Simulation summary

cubic TlMnF₃ (Pm3̄m)
functional: r2SCAN+U
ρ_calc: 6.88 g/cm^3
decomposition energy ΔEd (compound minus competing phases): -25 meV per atom
experiment: density 6.79 g/cm³ (cubic perovskite)

rhombohedral Li₆SrHf₂Zr₂N₈ (R3̄m)
functional: r²SCAN
ρ_calc: 6.25 g/cm^3
decomposition energy ΔEd (compound minus competing phases): 6 meV per atom
cohesion energy: 5.26 eV atom⁻¹

monoclinic CsSc₁₅In₁₂Hf₃Se₃₆ (P2/m), spin polarization neglected
functional: r2SCAN+rVV10
ρ_calc: 4.98 g/cm^3
cohesion energy: 4.62 eV atom⁻¹

Ba4Sc2Zr2O11 (P4/mmm)
functional: r²SCAN
ρ_calc: 5.71 g/cm^3
decomposition energy ΔEd (compound minus competing phases): 25 meV per atom
cohesion energy: 6.60 eV atom⁻¹